Computed values

Task: estimate the GGA-PBEsol result for TiSiC2 (space group P3m1) (on the lattice of MoSiC2).
Answer: calculated Eg 0.70 eV

Q: What does SevenNet-0 (machine-learned potential) give for orthorhombic Ga4AlAs5 (gallium aluminum arsenide) (space group Imm2, no. 44) (+2.25% [010] uniaxial strain)?
A: The cell volume per atom is 24.0 Å^3/atom.

Measurements on unstrained AgBr (Fm-3m) find a hole mass of 0.79 m_e (single crystal, polaron mass; one of two values from band anisotropy, cyclotron resonance).
Task: estimate the WC result for rock-salt AgBr (space group Fm-3m) (+1% biaxial strain in the (111) plane) (remark: doubtful).
Answer: mh* (harmonic average over directions) 0.500 mₑ

Task: estimate the SevenNet-l3i5 (machine-learned potential) result for rhombohedral InAlPAs (space group R3m, no. 160) (lattice fixed to that of InGaPAs) (remark: without LO-TO splitting).
Answer: highest optical phonon frequency at Γ 349 cm-1

Q: What does GGA-PBE give for orthorhombic SiO2 (space group Pna2_1, no. 33)?
A: The first-shell O bond distance (max.) is 1.626 Å.

Q: What does PBE+U give for orthorhombic Eu2V2O5 (europium vanadium oxide) (space group Ima2, no. 46)?
A: The cell volume per atom is 14.2 Å^3/atom.

Q: What does r²SCAN give for monoclinic GeSiCSn (space group Cm, no. 8) (remark: doubtful: it includes the strain energy of another functional's geometry)?
A: The formation energy is 0.41 eV/atom.

Task: estimate the r2SCAN+rVV10 result for alpha-SnO (space group P4/nmm) (+2% biaxial strain in the (001) plane).
Answer: strain energy per atom 7.810 meV per atom and average in-plane stress (σxx + σyy)/2 (tensile > 0) 3.588 GPa

Task: estimate the GGA-PBEsol result for monoclinic HfTaNb5N7 (hafnium tantalum niobium nitride) (space group Cm, no. 8).
Answer: cell volume per atom 10.7 Å^3/atom

Q: What does DFT-LDA give for tetragonal Pb-Cu-In compound Pb2CuIn (space group P4/mmm, no. 123)?
A: The density of electronic states g(E) within roughly 0.2 eV on either side of the Fermi level is 0.398 states/eV per atom and the mean Fermi velocity ⟨vF⟩ is 10.03 10⁵ m/s.

Task: estimate the GGA-PBEsol result for orthorhombic TiNbO4 (titanium niobium oxide) (space group Cmmm, no. 65) (remark: doubtful: it includes the strain energy of another functional's geometry).
Answer: formation energy -2.85 eV/atom

Task: estimate the GGA-PBE result for SnGeSi4As8 (space group Pm).
Answer: density ρ 4.149 g/cm^3, mean NN distance 2.435 Å, a 10.16 Å, b 3.811 Å, unit-cell parameter c 10.38 Å and lattice parameter β (conventional cell) 116.0 degrees

Task: estimate the DFT-LDA result for tetragonal Mn-Fe-Ni compound MnFe2Ni3 (space group P4/mmm, no. 123) (biaxially strained by -1.6% in the (001) plane).
Answer: density of electronic states g(E) within roughly 0.2 eV on either side of the Fermi level 1.139 states/eV per atom, spin polarization P close to the Fermi level -9.49 %, largest atomic spin magnetic moment 2.060 μ_B, strain energy per atom 6.458 meV per atom and average in-plane stress (σxx + σyy)/2 (tensile > 0) -6.823 GPa

Task: estimate the PBE+D3(BJ) result for orthorhombic KLiAu2S2 (potassium lithium gold sulfide) (space group Amm2, no. 38).
Answer: cell volume per atom 23.5 Å^3/atom

Q: What does r²SCAN give for triclinic LiBiV4O12 (lithium bismuth vanadium oxide) (space group P-1, no. 2)?
A: The calculated Eg is 1.80 eV.

Task: estimate the GGA-PBE result for hexagonal Co-Ag-Al compound Co2AgAl (space group P-6m2, no. 187) (remark: doubtful).
Answer: magnetic moment 0.51 μ_B/atom